DFT results

Calculations on P substituting for Se (site 1 of 6) in Cd4GeSe6 (Cc) (1 in 24) with HSE06 hybrid DFT yield a calculated widest gap near the Fermi level of 1.426 eV, a calculated gap between filled and empty levels of 1.426 eV, a net spin moment of the cell of 1 μB and a largest spin moment on one atom of 0.424 μB. As measured, undoped Cd4GeSe6 (Cc) has a band gap of 1.77 eV (single crystal, direct, photocurrent quantum yield spectra).
Calculations on the (10-10) surface of LaScPt2Ge2 (P-3m1) (15.1 Å film) with BEEF-vdW yield a calculated band gap of 0.00 eV.
Calculations on a film, in (10-10) orientation, of Sc3RuPt2 (~12 Å thick ({211} of the parent cubic lattice), outermost Pt replaced by Pd) with vdW-DF-C09 yield a calculated band gap of 0.00 eV.
Calculations on Y3Al (Pm-3m, No. 221) with r2SCAN+SOC yield a density of states within about 0.2 eV of the Fermi level of 1.172 states/eV per atom and a mean Fermi velocity of 3.144 10⁵ m/s.
Calculations on Rb2Mg2BiAs (Imma, No. 74) with r2SCAN+D4 yield a calculated band gap of 1.10 eV.
Calculations on an ordered Mg0.5Zn0.5S(11-20) slab (P3m1, No. 156) (5.8 Å slab) with GW (G0W0 from r2SCAN) yield a calculated smallest direct gap of 5.474 eV.
With PBEsol+DMFT, we obtain for a KCrOsO6(11-20) slab (P312, No. 149) (7.6 Å slab) (remark: not the ground state) a largest lasting moment of a d shell in the paramagnet of 1.504 μB and a largest instantaneous moment of a d shell of 2.139 μB.
With HSE06 hybrid DFT, we obtain for a neutral Zr vacancy in LiZrRhPb (F-43m) (32-atom cell) a calculated widest gap near the Fermi level of 0.959 eV and a calculated gap between filled and empty levels of 0.000 eV.